DFT results

With r2SCAN+rVV10 shifted to the HSE06 gap, we obtain for RbTlAgCl6 (C2) a calculated absorption onset relative to the band gap of 0.07 eV, a lowest photon energy with direct absorption coefficient α_dir ≥ 10 μm⁻¹ of 2.68 eV, a 589 nm absorption coefficient due to k-conserving transitions of 3.6 per μm and a theoretical maximum power conversion efficiency of a 0.5 μm thick solar cell from direct absorption of 14.3 %.